First-principles data

formula  space group  functional  ρ [g/cm3]  energy relative to competing phases [meV per atom]  crystal binding energy relative to isolated atoms [eV per atom]
Cs2Hg3S4  Ibam  r2SCAN+rVV10  6.33  -40  2.54